Computed values

Compound & Symmetry & Theory & Cell parameter a [Å] & Lattice constant b [Å] & c-axis length [Å] \\
\hline
Sc3Zn9Al2 & C2/m & r2SCAN & 12.78 & 9.140 & 4.108 \\